1. amorphous oxide with a metal composition of In:Ga:Zn = 1:2:1, O atom (bonded to 2 Ga and 1 Zn; 3.07 Å from the defect) at an O vacancy (charge 0; the missing O was bonded to 1 In and 2 Ga; nearest metals Ga at 1.6 Å, In at 1.9 Å, Ga at 2.4 Å, Zn at 2.8 Å and In at 3.6 Å): r2SCAN (remark: such values missed their lab check; a learned potential made the glass) ¹⁷O quadrupole coupling C_Q (eQV_zz/h) 4.40 MHz, quadrupole asymmetry parameter η 0.47
2. MoO₂Br₂ adsorbed on Mo(321) already carrying 5.4 Al adatoms per square nanometre, 1.11 nm² cell: RPBE//rev-vdW-DF2 (remark: the same calculation in rev-vdW-DF2 missed its lab check on clean surfaces; it may split as it lands; an adsorbed state may be short-lived) ΔΔE_ads vs. clean surface (positive = weaker binding) 1.13 eV
3. w-aluminum nitride, complex formed by interstitial N and Al-site Zr, charge +1, spin 1/2, about C1 symmetry, nucleus: N with 1 N at 1.34 Å, 2 Al at 1.87 to 1.91 Å and 1 Zr at 2.16 Å, part of the defect, 1.34 Å from the atom with the most spin: DD-PBE0 on HSE06 geometries a_iso(¹⁴N) 5.80 MHz, dipolar hyperfine coupling T of ¹⁴N (A∥ = A_iso + 2T) 15.2 MHz, net spin within the atom's Voronoi cell 0.257 electrons
4. SnO₂ glass, one He atom, at one cell's bottleneck, in a ring of 4 Sn and 4 O atoms, centred 1.56 Å from the nearest atom of the undisturbed glass, closest contacts He to O 1.96 Å and He to O 1.98 Å: rev-vdW-DF2 on r²SCAN+rVV10 geometries (remark: not checked against measurements; a learned potential made the glass) activation energy for permeation, from the gas phase to the top of the easiest path through the glass 1.91 eV, migration barrier from the lowest-energy site to the highest saddle point on the most favorable path through the glass 1.43 eV
5. nickel monosilicide in Pnma, Nb randomly substituted for Ni, 6.2 per 100 lattice sites, or 12% of the Ni sites: PBEsol (remark: a cell changed shape, which a film might not allow; not fully relaxed) density of states at the Fermi level 0.37 states/(eV atom)
6. gas-phase abstraction Cu(P(CH3)3)Cp + O → Cu(P(CH2)(CH3)2)Cp + OH: PW6B95-D3(BJ)//ωB97X-D3(BJ) (remark: the same calculation in ωB97M-V missed its lab check on transition metals' reaction enthalpies) heat of reaction ΔH at 298 K -12.5 kJ/mol
7. WO₃ glass, reaction W-O + H2S → W-SH + H-O of one molecule with one W-O bond, at one 2.02 Å bond picked as typical, with the attacked W bonded to 5 O, and the leaving O to 2 W at an angle of 170° to the bond: PBE0-D3(BJ) on r²SCAN+rVV10 geometries (remark: a learned potential made the glass; its cells are open ones, with large voids) calculated supercell bandgap at the Γ point prior to insertion of the molecule 4.34 eV, calculated cell bandgap at the Γ point with the molecule adjacent, prior to reaction 3.74 eV
8. WCl₅ on an otherwise clean Ti(0001) surface, coverage 0.84 per nm², intact: r²SCAN+rVV10 (remark: the slab's magnetism is unchecked; the slab's magnetism is probably much exaggerated; at best metastable, as a reacted form is lower in r2SCAN+rVV10; some Bader basins are ill defined) Bader net charge on the adsorbed molecule or its fragments -3.14 e
9. reaction AlH2(EtCp)* → AlH2* + (EtCp)* on Al-terminated NiAl(100): harmonic transition-state theory on rev-vdW-DF2 (remark: this method missed its lab check on barriers; the barrier may be far too high, as the top wasn't joined to the reactant; no saddle, as the path falls straight to the products) base-10 logarithm of the per-site reverse rate constant in s⁻¹ at 300 °C and unit coverages 4.8, log10 of the reaction probability per gas-surface collision at 300 °C 0.0
10. bare Pt(111) slab, I atom (bonded to 3 Pt of the surface; one of 2 alike) of reacted SiH2I2 (split into SiH (on Pt), H (on Pt) and 2 × I (on Pt)), coverage 0.94 per nm²: r²SCAN on r²SCAN+rVV10 geometries (remark: other products may be lower) Bader atomic charge q(I) in the electronic ground state 0.08 e, Bader charge of I with the core hole (hole charge included) 0.19 e, Bader electron gain ΔN of the adsorbate in response to core ionization (overestimates the transferred charge) 0.92
11. SiMe2(NMe2)2 adsorbed on amorphous Al2O3 with 7.2 F per nm², coverage 0.90 per nm², intact: r²SCAN+rVV10 (remark: one small patch, and a learned potential made the glass; the surface is metastable, as it has a lower form) surface deformation energy 1.16 eV, deformation energy of the adsorbate 0.70 eV, E_int between the deformed adsorbate and surface -3.94 eV, nonlocal dispersion contribution to the adsorption energy -0.64 eV
12. 4H-SiC(11-20)/SiO₂ interface structure, added Si atom (bonded to 4 Si at 2.15 to 2.16 Å; 6.8 Å into the 4H-SiC from the interface) at Si on C's site (charge 0; 6.8 Å into the 4H-SiC from the interface) in a stack: PBEsol ΔSCF on HSE06 geometries (remark: atoms' shifts narrowly missed their lab check; one small model of the interface; the frozen core made Si's shifts 12% too large in test molecules) Si 2p binding energy minus its average over interior sites of the 4H-SiC without the defect -2.83 eV, initial-state part of ΔEB(Si 2p) w.r.t. the mean EB of interior sites in 4H-SiC with the defect absent -2.50 eV, total minus initial-state Si 2p core-level shift, both referenced to the mean line inside defect-free 4H-SiC -0.33 eV
13. post-reactive complex for ReF₆ + TiCl₄ → ReClF₅ + TiCl₃F (ligand exchange, gas phase), doublet: ωB97X-D3(BJ) entropy relative to the separated reactants at 298 K and 1 bar -130.6 J/(mol K), Hirshfeld group charge Q of the atoms originating from the first reactant -0.08 e, total spin population on the atoms of the first reactant 0.91
14. P63mc phase of GaN incorporating 1.2×10²¹ Bi atoms per cm³ in place of 2.78% of its N atoms, periodic array of neutral dopants, at the undoped r2SCAN lattice, no spin-orbit coupling: r2SCAN (remark: not checked against measurements) M_rms·V_cell for dopant scattering of electrons (q = 0.61 Å⁻¹, states 1.21 eV from Ec) 70 eV Å³
15. Co_6/ZnO(10-10) (wurtzite, bare surface), lowest form found, unreacted with the surface: rev-vdW-DF2 (remark: the same calculation in r2SCAN+rVV10 missed its lab check; a larger cell may hold a lower, longer shape; rests on an intact structure that is metastable against reacting with the surface; the flat form isn't level) energy gain per atom on clustering of isolated adatoms (positive if clustering is favorable) 0.97 eV, energy required to detach a single atom from the cluster onto the bare surface as an isolated adatom 1.26 eV, ΔE per atom relative to bulk metal 1.61 eV, average binding energy per atom of the supported cluster, free-atom reference (positive = bound) 3.56 eV, energy to split into supported clusters of 4 and 2 atoms 1.64 eV, energy to split into supported clusters of 3 and 3 atoms 1.40 eV
16. elementary step cyclo[CCH₂CH₂CHCHCHCH₂CH]* + O* -> cyclo[CCH₂CH₂CCHCH₂CHCH]* + OH* on the Ir(100) surface: RPBE//rev-vdW-DF2 ΔE‡ from the separately adsorbed reactants 1.04 eV